formula & symmetry & system & method & remark & result \\
\hline
(111) pyrite-type OsS2 surface & Pa-3 & terminated by 3 S over S & r2SCAN meta-GGA & - & shift of the outer S atoms toward the vacuum, relative to the slab midplane -0.21 Å \\
AgAuF4 & I4/mcm & (100) surface, ending in 2 F over AgAu & r2SCAN meta-GGA & - & shift of the outer F atoms toward the vacuum, relative to the slab midplane -0.08 Å \\
orthorhombic SiP2 & Pnma & (001) surface, ending in P over 2 P & r²SCAN+rVV10 & - & shift of the outer P atoms toward the vacuum, relative to the slab midplane -0.02 Å \\
(100) tetragonal NpP4S12 surface & I41/a & terminated by PS over S & r2SCAN meta-GGA & - & shift of the outer S atoms toward the vacuum, relative to the slab midplane -0.15 Å; shift of the outer P atoms toward the vacuum, relative to the slab midplane -0.14 Å \\
(01-12) beta-SrCN2 surface & - & terminated by N over SrC & r2SCAN meta-GGA & - & shift of the outer N atoms toward the vacuum, relative to the slab midplane -0.24 Å \\
(110) orthorhombic InNi2Tb2 surface & Cmmm & terminated by Tb over Ni & r2SCAN meta-GGA & - & shift of the outer Tb atoms toward the vacuum, relative to the slab midplane -0.12 Å \\
(110) cubic Be13Tm surface & Fm-3c & terminated by Be over 2 Be & r2SCAN meta-GGA & - & shift of the outer Be atoms toward the vacuum, relative to the slab midplane -0.19 Å \\
CaLaAl3O7 & P21 & (10-1) surface, ending in O over CaAlO & r2SCAN meta-GGA & - & shift of the outer O atoms toward the vacuum, relative to the slab midplane -0.14 Å \\
(100) monoclinic Sn2AgYSe4 surface & P2/m & terminated by a half layer of YSn over 2 Se & r²SCAN+rVV10 & - & shift of the outer Y atoms toward the vacuum, relative to the slab midplane -2.01 Å; shift of the outer Sn atoms toward the vacuum, relative to the slab midplane 0.39 Å \\
Mg8Rh2Pd & C2/m & (11-1) surface, ending in Mg over Mg and Mg & r2SCAN meta-GGA & - & shift of the outer Mg atoms toward the vacuum, relative to the slab midplane -0.24 Å \\
(100) monoclinic Ag4OF2 surface & C2/m & terminated by a half layer of F over 2 Ag & r2SCAN meta-GGA & - & shift of the outer F atoms toward the vacuum, relative to the slab midplane -0.28 Å \\
(100) tetragonal WZr2Si2 surface & P4/mbm & terminated by Zr over Si & r2SCAN meta-GGA & - & shift of the outer Zr atoms toward the vacuum, relative to the slab midplane -0.13 Å \\
(001) tetragonal Rh5CrMg2B2 surface & P4/mbm & terminated by a half layer of Mg2CrB2 over 5 Rh & r2SCAN meta-GGA & - & shift of the outer Mg atoms toward the vacuum, relative to the slab midplane -0.11 Å; shift of the outer Cr atoms toward the vacuum, relative to the slab midplane 0.08 Å; shift of the outer B atoms toward the vacuum, relative to the slab midplane -0.30 Å \\
(331) cubic NbN surface & - & terminated by a half layer of Nb over N & r2SCAN meta-GGA & - & shift of the outer Nb atoms toward the vacuum, relative to the slab midplane -0.34 Å \\
(100) pseudobrookite TiFe2O5 surface & - & terminated by TiFe2O5 over TiFe2O5 & r²SCAN+U & - & shift of the outer Ti atoms toward the vacuum, relative to the slab midplane -0.14 Å; shift of the outer Fe atoms toward the vacuum, relative to the slab midplane -0.06 Å \\
K2PbO2 & P-1 & (001) surface, ending in K over Pb & r2SCAN meta-GGA & - & shift of the outer K atoms toward the vacuum, relative to the slab midplane -0.27 Å \\
Ir2B3 & P63/mmc & (0001) surface, ending in half a plane of B over Ir & r2SCAN meta-GGA & - & shift of the outer B atoms toward the vacuum, relative to the slab midplane -0.67 Å \\
(110) cubic CdNi4Yb surface & F-43m & terminated by a half layer of Ni over YbNi2Cd & r2SCAN meta-GGA & - & shift of the outer Ni atoms toward the vacuum, relative to the slab midplane -0.24 Å \\
Na2CdCl4 & Pbam & (110) surface, ending in Na over Cl & r2SCAN meta-GGA & - & shift of the outer Na atoms toward the vacuum, relative to the slab midplane -0.53 Å \\
LaAgTeS & R-3m & (0001) surface, ending in Ag over Te & r²SCAN+rVV10 & - & shift of the outer Ag atoms toward the vacuum, relative to the slab midplane -0.71 Å \\
(100) perovskite HfCaS3 surface & - & terminated by 2 S over Ca & r2SCAN meta-GGA & - & shift of the outer S atoms toward the vacuum, relative to the slab midplane -0.16 Å \\
(010) orthorhombic Ti2ScN surface & Cmmm & terminated by Ti over ScN & r2SCAN meta-GGA & - & shift of the outer Ti atoms toward the vacuum, relative to the slab midplane -0.09 Å \\
(110) orthorhombic Ga2SrB2O7 surface & Cmcm & terminated by O over GaO2 & r2SCAN meta-GGA & - & shift of the outer O atoms toward the vacuum, relative to the slab midplane -0.12 Å \\
(001) monoclinic Ge3SeS2 surface & P21/m & terminated by S over Ge & r²SCAN+rVV10 & - & shift of the outer S atoms toward the vacuum, relative to the slab midplane -0.03 Å \\
BaCaCoN2 & C2/m & (001) surface, ending in Ba over N & r2SCAN meta-GGA & The ionisation energy lies outside the usual range, so it may be wrong & shift of the outer Ba atoms toward the vacuum, relative to the slab midplane -0.03 Å \\
pilsenite (Bi4Te3) & - & (10-14) surface plane, terminated by a half layer of Te over Bi & r²SCAN+rVV10 & - & shift of the outer Te atoms toward the vacuum, relative to the slab midplane 0.02 Å \\
(010) monoclinic C2H10CdCl4N2 surface & P21/c & terminated by HCl over H & r²SCAN+rVV10 & - & shift of the outer Cl atoms toward the vacuum, relative to the slab midplane -0.02 Å; shift of the outer H atoms toward the vacuum, relative to the slab midplane -0.02 Å \\
(10-1) monoclinic MnCoNd2O6 surface & P21/c & terminated by O over O, O and Nd2CoMn & r²SCAN+U & - & shift of the outer O atoms toward the vacuum, relative to the slab midplane -2.03 Å \\
Mg4NiO5 & C2/m & (101) surface, ending in Mg4NiO5 over Mg4NiO5 & r²SCAN+U & - & shift of the outer Mg atoms toward the vacuum, relative to the slab midplane -0.02 Å; shift of the outer O atoms toward the vacuum, relative to the slab midplane 0.02 Å; shift of the outer Ni atoms toward the vacuum, relative to the slab midplane -0.04 Å \\
(100) orthorhombic Bi3Rh surface & Pnma & terminated by Bi over Bi, RhBi and Bi & r²SCAN+rVV10 & - & shift of the outer Bi atoms toward the vacuum, relative to the slab midplane -0.22 Å \\
(110) orthorhombic SmBS3 surface & Pna21 & terminated by B over 2 S & r2SCAN meta-GGA & - & shift of the outer B atoms toward the vacuum, relative to the slab midplane -0.04 Å \\
(100) orthorhombic Zn9Ag2Y3 surface & Immm & terminated by Zn9Ag2Y3 over Zn9Ag2Y3 & r2SCAN meta-GGA & - & shift of the outer Ag atoms toward the vacuum, relative to the slab midplane -0.16 Å \\